First-principles data

r2SCAN run on Ba3SrAl2Os2O12 in Pn-3m finished: stabilization energy of the most stable spin configuration found, collinear or not, relative to the trial's own configuration = 5.4 meV per magnetic atom, noncollinear stabilization energy with the crystal structure held fixed = 2.6 meV per magnetic atom, angle between the closest noncollinear magnetic moments = 122 deg, energy lowering from the most stable collinear to a non-collinear spin structure = 2.4 meV per magnetic atom, energy gain of noncoplanar order over the lowest coplanar or collinear state = 2.4 meV per magnetic atom, energy gain of the most stable spin configuration, collinear or otherwise, over ferromagnetic alignment = 81 meV per magnetic atom